Simulation summary

When C incorporated on the O sublattice (C$_{\mathrm{O}}$) in magnesium zinc oxide MgZnO$_2$ in Pmc2$_1$ (an ordered alloy, on the 2a site with 2 Mg + 2 Zn neighbours at a mean 1.98 Å) is calculated with DD-RSH-CAM, the distance from the C atom to its nearest neighbour, O (charge +2) is 1.27 Å, the displacement of the C atom from the lattice site (charge +2) is 2.40 Å, the distance from the C atom to its nearest neighbour, Zn (charge 0) is 2.02 Å, the displacement of the C atom from the lattice site (charge 0) is 0.15 Å, the distance from the C atom to its nearest neighbour, Zn (charge -1) is 1.97 Å and the displacement of the C atom from the lattice site (charge -1) is 0.10 Å.